First-principles data

| crystal | system | functional | remark | closest bonding distance of adsorbate Ta to surface O [Å] | minimum H-bond length, surface O-H···N (H···acceptor distance) [Å] | largest change in Ta-N bond length on adsorption [Å] | largest change in C-N bond length on adsorption [Å] |
|---|---|---|---|---|---|---|---|
| Ta(NMe2)5 adsorbed on hydroxylated wurtzite ZnO(10-10), with 3.0 terminal OH, 3.0 bridging OH and 3.0 H2O per nm² | coverage 0.75 per nm², intact | r2SCAN+rVV10 | the gap nearly closes, so it's sensitive to the cell and method; at best metastable, as a reacted form is lower in r2SCAN+rVV10 | 2.38 | 1.76 | 0.097 | 0.013 |